Simulation summary

Within G0W0@r2SCAN, with spin-orbit coupling where it matters, averaged at 300 K, over all directions, AgZn2BO4 in I-42m is found to have a mean electron mass by G0W0 of 0.298 mₑ.
Within G0W0@r2SCAN, with spin-orbit coupling where it matters, averaged at 300 K, over all directions, AgIn2AsS2 in I-4m2 is found to have a mean electron mass by G0W0 of 0.096 mₑ.
Within G0W0@r2SCAN, with spin-orbit coupling where it matters, averaged at 300 K, over all directions, MgTa2O6 in P42/mnm is found to have a mean electron mass by G0W0 of 1.68 mₑ.
Ga2Te3 in Cc was studied in G0W0@r2SCAN, with spin-orbit coupling where it matters, averaged at 300 K, over all directions, where its mean electron mass by G0W0 equals 0.302 mₑ.
Within G0W0@r2SCAN, with spin-orbit coupling where it matters, averaged at 300 K, over all directions, ilmenite-type CuVO3 in R-3 (start: r²SCAN, carriers: electrons) is found to have a mean electron mass by G0W0 of 3.28 mₑ.
Ag2SiP2 in I-42d was studied in G0W0@r2SCAN, with spin-orbit coupling where it matters, averaged at 300 K, over all directions, where its mean electron mass by G0W0 equals 0.196 mₑ.